First-principles data

Q: What does transition-state theory on HSE06-D3(BJ)//r²SCAN+rVV10 give for the etch step (*O)2Si(OH)2 + HF(g) → (*O)SiF(OH)2 + *OH (HF breaking the Si-O back bond) on amorphous SiO2 (4.1 OH/nm²) (at one SiO₄ unit with initial-state Si–O distances of 1.60, 1.63, 1.64 and 1.64 Å, lateral cell area 1.45 nm²) (remark: r2SCAN+rVV10 missed its lab check on barriers; one patch of a glass that a learned potential made; one site of one small amorphous model; the surface is metastable, as it has a lower form)?
A: The log10 r (r in s⁻¹ per free site) from the gas phase at 1 Torr, 25 °C is -7.3, the log10 r (r in s⁻¹ per free site) from the gas phase at 1 Torr, 250 °C is -3.1, the log10 r (r in s⁻¹ per free site) from the gas phase at 1 Torr, 600 °C is -0.8, the common logarithm of the elementary-step rate constant in s⁻¹ at 25 °C, referenced to the adsorbed state is -6.5, the common logarithm of the elementary-step rate constant in s⁻¹ at 250 °C, referenced to the adsorbed state is 1.5 and the common logarithm of the elementary-step rate constant in s⁻¹ at 600 °C, referenced to the adsorbed state is 5.8.

Task: estimate the r²SCAN + Landauer transport result for C at the Σ5 (210)[001] symmetric tilt grain boundary in fcc Cu (interstitial, 3.5 solute atoms per nm²) (remark: this method missed its lab check on pure metals' clean boundaries).
Answer: segregation-induced change in GB specific resistance 0.264 fΩ m², RA product 0.406 fΩ m², mean electron reflection probability 32.0 % and area-normalised Landauer conductance, G/A 0.7874 ×10¹⁵ S/m²

Q: What does LAK on r²SCAN geometries give for SiGe:Sn (F-43m, [Sn] = 1.5×10²¹ cm⁻³, 6.25% of the Ge sublattice) (chemically ordered alloy, periodic neutral impurities, r2SCAN lattice of the undoped host, spin-orbit coupling neglected) (remark: not checked against measurements)?
A: The conduction electron group velocity as a fraction of the undoped band's at the filling level for one electron per dopant atom, corrected for folding by the dopant superlattice is 1, the conduction-band unfolding weight at the nominal Fermi energy for one electron per impurity is 98 %, the Sn character of the CB (at EF for 1 e⁻ per dopant) is 3.7 % and the wavefunction weight of the undoped conduction band on the replaced atom, at the nominal Fermi level for one electron per impurity atom is 3.3 %.

Q: What does rev-vdW-DF2 give for the reaction Ni(iPr-amd)2* → Ni(CH3CH(CH2)NC(CH3)NCH(CH3)CH3)(iPr-amd)* + H* on Al/Ni-terminated NiAl(110) precovered with 7.3 CH3 per nm² (1.64 nm² cell, iPr-amd: N,N'-diisopropylacetamidinate)?
A: The dTS(C-H), breaking bond is 1.69 Å, the imaginary frequency of the transition state (magnitude, rigid slab) is 916 cm^-1, the Bader charge on the adsorbate in the transition state (net) is -0.20 e and the ZPE(TS) − ZPE(reactant state) is -0.18 eV.

Task: estimate the RPBE result for the bcc W Σ33(441)[1-10] STGB (remark: not checked against measurements).
Answer: W_sep (work of separation) 4.30 J/m²

Q: What does r2SCAN give for an extra La atom in amorphous LaAlO3 (charge +3, mean over cells' lowest sites) (remark: a learned potential made the glass)?
A: The net Bader charge of La is 2.13 e and the net spin moment is 0 μ_B.

Q: What does r²SCAN molecular dynamics give for a struck O lattice atom in Al2O3 (aluminium oxide) (structure: corundum, PKA coordination: 4 Al, cell: 190 atoms, temperature: 0 K, recoil angle to [10-10]: ~3°, angle from head-on to a bonded neighbor: 39°, impact parameter: 0.2 Å (O atom 2.9 Å ahead))?
A: The highest kinetic energy reached by any atom except the primary knock-on atom after a recoil of 35.7 eV is 5.2 eV, the highest kinetic energy reached by any atom except the primary knock-on atom after a recoil of 42.8 eV is 8.6 eV, the highest kinetic energy reached by any atom except the primary knock-on atom after a recoil of 51.4 eV is 13.2 eV, the highest kinetic energy reached by any atom except the primary knock-on atom after a recoil of 56.3 eV is 16.1 eV and the highest kinetic energy reached by any atom except the primary knock-on atom after a recoil of 61.6 eV is 19.4 eV.

Task: estimate the optB88-vdW//r²SCAN+rVV10 result for the reaction O-H* + HfCp(NMe2)3 → O-Hf(C5H5)(NMe2)2* + HNMe2 (HfCp(NMe2)3 = (cyclopentadienyl)tris(dimethylamido)hafnium) at a full inhibitor layer of trichloro(propyl)silane (bound by Si(nPr)Cl3 + H* → SiC3H7Cl2* + HCl; 2.5 per nm²), less one molecule per cell, on OH-terminated amorphous HfO2 (6.7 OH nm⁻²) (surface cell area 1.19 nm²) (remark: not checked against measurements; a surface atom is drawn up, over an unknown barrier; one patch of a glass that a learned potential made).
Answer: reaction energy with the products still adsorbed, referenced to the separated reactants -1.01 eV and ΔE_rxn (separated reactants → separated products) -0.43 eV

Task: estimate the B2GP-PLYP-D3(BJ)//ωB97X-D3(BJ) result for bond scission in a free HfCl2(OH) molecule to form HfCl2 and OH (remark: not checked against measurements; spin-contaminated).
Answer: D_0 5.73 eV

Task: estimate the r2SCAN result for an In atom (bonded to 6 O; 3.07 Å from the defect) at interstitial H (charge +1; as a hydroxyl; nearest metals Zn at 2.4 Å, Zn at 2.6 Å, In at 2.6 Å, In at 2.8 Å and In at 3.0 Å) in amorphous indium-zinc oxide (1:1 In:Zn) (remark: not checked against measurements; a learned potential made the glass; without the cell's charged background, about 0.2 eV higher per unit of positive charge; with the core hole its sign may differ).
Answer: initial-state In 1s core-level binding energy shift relative to the In average in the defect-free film -0.66 eV and defect-induced initial-state shift in the In 1s binding energy of the same atom 0.18 eV

Q: What does G0W0 from r²SCAN + r²SCAN relaxation energies give for an iodine substitutional (I_{Ge}) in diamond-cubic germanium (space group Fd-3m, #227) (remark: an unsure finite-size correction; a charge may not be stable; spin-orbit coupling matters here, and is left out; not converged with the cell's size; not checked against measurements)?
A: The ε(1+/2+) − Ev is 0.35 eV.

Q: What does r2SCAN give for a Zn atom (bonded to 4 O; 3.09 Å from the defect) at interstitial H (charge +1; as a hydroxyl; nearest metals Zn at 2.5 Å, Ga at 2.7 Å, In at 2.8 Å, Zn at 2.9 Å and Zn at 3.0 Å) in InGaZnO4 (amorphous, low density, 5.53 g/cm³) (remark: such values missed their lab check; a learned potential made the glass; the sign means little, as η is near 1)?
A: The C_Q (e²qQ/h) of ⁶⁷Zn is 18.5 MHz and the ηQ is 0.91.

Q: What does ωB97M-V//ωB97X-D3(BJ) give for the gas-phase ligand exchange HfI4 + Al(CH3)3 → Hf(CH3)I3 + Al(CH3)2I (remark: not checked against measurements)?
A: The heat of reaction ΔH at 298 K is 8.9 kJ/mol, the reaction Gibbs energy ΔrG at 100 °C and 1 bar is -2.3 kJ/mol, the reaction Gibbs energy ΔrG at 200 °C and 1 bar is -6.1 kJ/mol, the reaction Gibbs energy ΔrG at 300 °C and 1 bar is -10.1 kJ/mol and the reaction Gibbs energy ΔrG at 400 °C and 1 bar is -14.3 kJ/mol.

Q: What does optB88-vdW//rev-vdW-DF2 give for CH3O adlayer on the Si-terminated TaSi2 (10-12) facet (supercell area of 1.53 nm²) (remark: not checked against measurements; the surface itself rearranges; may be far too high, as forms that rebuild the surface were set aside)?
A: The ΔEf per adsorbate at θ = 11.8 nm⁻² (ref. CH4(g), H2O(g), H2(g)) is 0.34 eV, the ΔEf per adsorbate at θ = 13.1 nm⁻² (ref. CH4(g), H2O(g), H2(g)) is 0.57 eV and the ΔEf per adsorbate at θ = 13.8 nm⁻² (ref. CH4(g), H2O(g), H2(g)) is 0.85 eV.

Q: What does r²SCAN+rVV10 give for AlMe3 adsorbed on fluorinated bixbyite Y2O3(111), with 3.1 bridging F per nm² (coverage 0.52 per nm², intact)?
A: The adsorption-induced deformation energy of the surface is 0.32 eV, the E_def(adsorbate) is 0.60 eV, the interaction energy of the deformed adsorbate and surface is -3.48 eV and the nonlocal dispersion component of E_ads is -0.40 eV.

Q: What does PBEsol give for migration of the indium interstitial in diamond cubic silicon (path: the lowest for long-range travel, charge +1) (remark: a rival form or path lies close; the same calculation in r2SCAN missed its lab check)?
A: The migration volume ΔVm = ∂Em/∂P is 2.5 Å³, the minimum ∂Em/∂ε_biax over orientations, (001) plane, tensile strain positive is -27 meV/%, the dE_m/dε for in-plane biaxial strain, (001) plane (ε > 0 in tension, max. over orientations) is 2 meV/%, the lower limit over orientations of the slope of hopping barrier versus tensile strain, uniaxial loading along [110] is -52 meV/% and the max. dE_m/dε over orientations (uniaxial stress ∥ [110], tensile ε > 0) is 55 meV/%.

Task: estimate the PBEsol (partly with r²SCAN force constants) + T-matrix and Boltzmann transport result for Pt on Sn's site in rutile SnO2 (space group P42/mnm) (neutral, averaged over directions) (remark: the same calculation in r2SCAN missed its lab check).
Answer: κ_lat(300 K) at a defect concentration of 1×10¹⁷ cm⁻³ 38.4 W/m-K, kL (300 K, defect conc. 1e18 cm⁻³) 38.3 W/m-K, κ_lat(300 K) at a defect concentration of 1×10¹⁹ cm⁻³ 37.8 W/m-K, lattice heat conductivity for 1 × 10²⁰ defects per cubic centimetre at 300 K 34.0 W/m-K and kL (300 K, defect conc. 1e21 cm⁻³) 20.2 W/m-K

Task: estimate the transition-state theory on rev-vdW-DF2//r²SCAN+rVV10 result for the reaction MoCl5 → MoCl4* + Cl* at a full inhibitor layer of bis(dimethylamino)dimethylsilane (bound by SiMe2(NMe2)2 → SiC4H12N* + C2H6N*; 1.1 per nm²) on clean TiN(100) surface (1.78 nm² periodic slab, gas held at 10 Pa) (remark: not checked against measurements; from a constrained structure, not a true saddle; other bonds change too; with estimated vibrations).
Answer: log10 of the back-reaction rate constant in s⁻¹ at 400 °C 13.1 and lg(rf / s⁻¹) per site, reverse reaction excluded, T = 400 °C 4.1

Task: estimate the B2GP-PLYP-D3(BJ)//ωB97X-D3(BJ) result for the electron-induced cleavage of a free TiF4(CO) molecule into neutral TiF4, the CO⁺ fragment ion and 2 outgoing electrons (remark: not checked against measurements).
Answer: thermochemical threshold at 0 K 14.18 eV

Task: estimate the r²SCAN+rVV10 with HSE06 band edges result for interstitial Ru in wurtzite CdSe (space group P63mc) (remark: a lower state may be missing; spin-orbit coupling matters here, and is left out; less sure for a partly filled d or f shell).
Answer: ε(1+/2+) − Ev 0.88 eV, Ec − ε(1+/2+) 0.70 eV, ε(0/1+) − Ev 1.40 eV and Ec − ε(0/1+) 0.19 eV

Task: estimate the r²SCAN-D4//ωB97X-D3(BJ) result for the gas-phase dissociative ionization e⁻ + Hf(NH2)(NMe2) → Hf(NH2) + NMe2⁺ + 2 e⁻ (remark: not checked against measurements; a ground state's spin is unsure; the ion is taken intact, though it has a lower isomer).
Answer: thermochemical threshold at 0 K 12.28 eV

Q: What does rev-vdW-DF2 on r²SCAN+rVV10 geometries give for one sodium atom on an unsupported 1H-MoTe2 monolayer with a pair of tellurium vacancies stacked directly above one another in the two faces (remark: not checked against measurements)?
A: The trans-sheet penetration energy barrier measured from the as-landed position is 1.74 eV.

Task: estimate the HSE06 result for calcium replacing silicon (Ca_{Si}) in beta-silicon nitride (space group P6_3/m, #176) (remark: this charge state isn't settled).
Answer: distance between Ca and its nearest neighbor N in the +4 charge state 2.32 Å, off-center displacement of Ca (charge state +4) 1.99 Å, distance between Ca and its nearest neighbor N in the +1 charge state 2.25 Å, off-center displacement of Ca (charge state +1) 2.24 Å, distance between Ca and its nearest neighbor N in the 0 charge state 2.23 Å and off-center displacement of Ca (charge state 0) 2.23 Å

Task: estimate the CCSD(T)//ωB97X-D3(BJ) result for the gas-phase dissociative electron attachment e⁻ + InMeI → InMe⁻ + I (remark: not checked against measurements).
Answer: thermochemical threshold at 0 K 1.40 eV

Task: estimate the HSE06 result for oxygen vacancy in 3:1:1 amorphous In-Ga-Zn oxide (In:Ga:Zn cation ratio) (mean over 3 sites with 2 In + 1 Ga + 1 Zn around the O site, Fermi level at the conduction band minimum, against ½O2) (remark: a learned potential made the glass; not checked against measurements).
Answer: energy required to form the defect in charge state +2 2.18 eV

Q: What does RPBE//rev-vdW-DF2 give for the reaction Ru(cod)(CO)3* + O* → Ru(CO)3* + cyclo[CH(O)CH2CH2CHCHCH2CH2CH]* on Ru(0001) (cod: 1,5-cyclooctadiene) (remark: a ligand is bound by another atom than usual; the barrier may be too low, as DFT didn't follow the whole path; a much lower path may exist; only an estimate, as no saddle converged)?
A: The E_act vs. separately adsorbed reactants is 3.55 eV.

Q: What does RPBE give for Zn grown pseudomorphically on Al(100) (remark: the same calculation in r2SCAN+rVV10 missed its lab check on wetting)?
A: The formation energy per atom of monolayer 1 relative to the unstrained bulk metal (negative = wetting) is -0.08 eV, the incremental formation energy per atom of layer 2 vs. unstrained bulk metal is 0.05 eV, the incremental formation energy per atom of layer 3 vs. unstrained bulk metal is 0.02 eV, the Δγ for the first monolayer, bulk-metal reference is -0.15 J/m², the binding energy per atom of the first monolayer relative to free atoms (positive = bound) is 0.82 eV and the energy per atom for the first ML to go subsurface, under the outermost substrate layer is 0.13 eV.

Q: What does PBEsol give for the band of the N-H stretch of weakly hydrogen-bonded NH bonded to three Ga (6 modes per cell) on GaN(10-10) with all Ga on-top sites singly occupied by NH2 and all N on-top sites by H (1.0 nm² surface cell) (remark: not checked against measurements)?
A: The absolute IR intensity A per cell (E-field perpendicular to the surface) is 76 km/mol.

Q: What does HSE06 on r²SCAN geometries give for an In atom (bonded to 7 O; 2.69 Å from the defect) at interstitial H (charge +1; as a hydroxyl; nearest metals In at 2.6 Å, In at 2.7 Å, In at 2.7 Å, In at 3.0 Å and Ga at 3.0 Å) in amorphous indium-gallium oxide (1:1 In:Ga) (remark: such values missed their lab check, which had only other elements; a learned potential made the glass; includes a lasting rearrangement of the glass)?
A: The QCC C_Q for In-115 is -208 MHz.

Q: What does optB88-vdW//rev-vdW-DF2 give for the surface step Mo((CH3)3CN)Cl2* → MoCl2* + (CH3)3CN* on the Mo(110) surface (remark: this method puts whole depositions too far uphill; a bond is so stretched that an adsorbate may be little more than its pieces)?
A: The reaction energy at infinite separation of the adsorbed species is -0.93 eV.

Q: What does PBE0-D3(BJ)//ωB97X-D3(BJ) give for gaseous Fe(CO)3(SMe2) (name: tricarbonyl(dimethyl sulfide)iron) (remark: a ground state's spin is unsure)?
A: The S–T gap E_singlet − E_triplet (without ZPVE) is 0.36 eV.

Q: What does r²SCAN+rVV10 give for GaCl3 adsorbate on a hydroxylated In2O3(111) surface (bixbyite structure) with a bridging OH coverage of 3.4 per nm² (undissociated, 0.56 molecules/nm²)?
A: The adsorption-induced deformation energy of the surface is 0.59 eV, the E_def(adsorbate) is 0.90 eV, the interaction energy of the deformed adsorbate and surface is -4.27 eV, the nonlocal dispersion component of E_ads is -0.43 eV, the ΔZPE_ads is 0.03 eV and the highest normal-mode wavenumber of the adsorbate in the harmonic approximation is 404 cm^-1.